We ran DFT-PBEsol on PtCu3 (Pm-3m) and found that its elastic constant C44 is 97.84 GPa, its Poisson's ratio νH in the Hill approximation is 0.355, its vL (polycrystal) is 4.687 km/s, its polycrystalline transverse sound velocity is 2.222 km/s and its Debye temperature from elastic constants is 322.2 K.
When ordered PbTe0.5S0.5 (P4/mmm) is calculated with DFT-PBEsol, the elastic constant C44 is 15.02 GPa, the Poisson's ratio νH in the Hill approximation is 0.260, the vL (polycrystal) is 3.344 km/s, the polycrystalline transverse sound velocity is 1.905 km/s and the Debye temperature from elastic constants is 202.0 K.
We ran EAM (force field) on FePtPdNi (R3m) and found that its elastic constant C44 is 50.85 GPa, its Poisson's ratio νH in the Hill approximation is 0.357, its vL (polycrystal) is 4.365 km/s, its polycrystalline transverse sound velocity is 2.058 km/s and its Debye temperature from elastic constants is 292.6 K.
When Cd3S2Te (P3m1) is calculated with DFT (LDA), the elastic constant C44 is 11.97 GPa, the Poisson's ratio νH in the Hill approximation is 0.395, the vL (polycrystal) is 3.901 km/s, the polycrystalline transverse sound velocity is 1.625 km/s and the Debye temperature from elastic constants is 183.8 K.